First-principles data

slab model of the monoclinic HfO2 (111) surface (P21/c, free-standing, 5 cation layers), -1.5% in-plane biaxial strain, unpassivated / r²SCAN on r²SCAN+rVV10 geometries (remark: not checked against measurements) / surface energy (mean of both faces, relative to the equally strained crystal): 1.4 J/m2 / energy relative to the bulk monoclinic (P21/c) phase without strain: 443.7 meV per cation / energy of the equally strained crystal that it was cut from relative to the bulk monoclinic (P21/c) phase without strain: 25.0 meV per cation / magnitude of the difference between its faces' vacuum levels: 0.00 eV
free-standing (110)-cut membrane of rutile-structured TiO2 (P42/mnm) comprising 4 cationic layers, 2×1 surface unit cell, area 38 Å², HF adsorbed on both sides, 4 on each / PBEsol on r²SCAN+rVV10 geometries (remark: not checked against measurements) / surface energy (mean of both faces, relative to the crystal and free HF at 0 K): -1.0 J/m2 / energy change from the bare film (per HF taken up, negative if favorable): -0.923 eV